First-principles data

r²SCAN+rVV10 gives a gain peak (mostly the O-H stretch of OH bonded to Ge; the lower in wavenumber of 2 such) in the infrared difference spectrum (after less before, reacting groups only, field normal to the surface, 20 cm-1 line width) of the step O-H* + HfCl4 → O-HfCl3* + HCl on (OH + H)/Ge(100)-(2×1) with one pair on every dimer and all pairs oriented alike along the row (simulation cell of 1.3 nm²) (remark: not checked against measurements; this method's intensities are noisy on Si and Ge, and weak ones by twofold or more; the product may have lower forms) an IR intensity gained per cell (single-line equivalent at equal height) of 7.9 km/mol.
DFT-r2SCAN predicts that an O atom (neighbours Ga at 1.90 Å (which has 3 O), Ga at 1.91 Å (5 O), Zn at 2.09 Å (5 O), In at 2.28 Å (6 O); 2.95 Å from the defect) at an O vacancy (charge +1; the missing O was bonded to 2 Ga and 1 Zn; nearest metals Ga at 1.7 Å, Zn at 2.0 Å, Ga at 2.6 Å, Zn at 3.4 Å and Ga at 3.5 Å) in amorphous multicomponent oxide with In, Ga and Zn cations in a mole ratio of 1:2:1 (remark: not checked against measurements; a learned potential made the glass; this form is never the stable one in HSE06) has a ¹⁷O Fermi contact term of -38.8 MHz, a ¹⁷O hyperfine coupling A_xx (smallest-magnitude principal value) of -31.0 MHz, a principal ¹⁷O hyperfine coupling constant of intermediate magnitude of -31.1 MHz and a largest-magnitude principal component of the oxygen-17 hyperfine interaction of -54.4 MHz.
DFT-r2SCAN predicts that an O atom (bonded to 1 In, 2 Ga and 1 Zn; 2.45 Å from the defect) at interstitial H (charge +1; as a hydroxyl; nearest metals Zn at 2.4 Å, Zn at 2.5 Å, In at 2.6 Å, Ga at 2.6 Å and In at 2.7 Å) in amorphous In-Ga-Zn oxide (In:Ga:Zn = 1:3:2) (remark: not checked against measurements; a learned potential made the glass; without the cell's charged background, about 0.2 eV higher per unit of positive charge; with the core hole its sign may differ) has an initial-state contribution to the O 1s binding energy shift from the average over O atoms in the defect-free film of -0.43 eV and an initial-state chemical shift of the O 1s XPS binding energy from the same atom's defect-free value of 0.04 eV.
rev-vdW-DF2 gives molybdenum triiodide (MoI₃) (P6₃/mcm, no. 193) (remark: not checked against measurements; has imaginary modes; open d shells are described poorly without a U) a ΔH_f(298 K) from Mo(s) and I2(g, 1 bar), harmonic approximation of -0.466 eV per atom.
r²SCAN+rVV10//rev-vdW-DF2 predicts that the reaction acac* → CH3C(O)CHC(CH2)O* + H* on Sc/Si-terminated ScSi(010) (axes c < a < b) (acac: acetylacetonate) (remark: not checked against measurements; the program warned about an electronic state) has a ΔE of reaction with adsorbates at infinite separation of -0.55 eV.
PBE0-D3(BJ)//ωB97X-D3(BJ) predicts that gaseous 1,3-C4H6 (name: 1,3-butadiene) has a vertical IP of 8.90 eV and an adiabatic ionization potential of 8.68 eV.
HSE06 ΔSCF gives a Si atom (bonded to 1 O at 1.67 Å and 3 Si at 2.36 to 2.57 Å; 1.4 Å from the defect's centre; 0.6 Å into the Si from the interface) at an O vacancy (charge 0; 0.5 Å into the amorphous SiO2 from the interface) in a stack of Si(001)–SiO₂ interface (remark: atoms' shifts narrowly missed their lab check; one small model of the interface; the frozen core made Si's shifts 12% too large in test molecules) a Si 2p core-level shift relative to the mean binding energy inside defect-free Si of 1.33 eV.
PBEsol on rescaled RPBE geometries predicts that a C interstitial defect (Cᵢ) in nickel (Ni) (Fm-3m, no. 225) (ferromagnetic host, exposed to CH₄ and H₂ at 1 bar each, provided no compound precipitates) (remark: the same calculation in RPBE missed its lab check on heats of solution; beyond the dilute limit, so only a formal value) has a common logarithm of the equilibrium C-to-host atom ratio in solid solution at 800 °C of -1.7.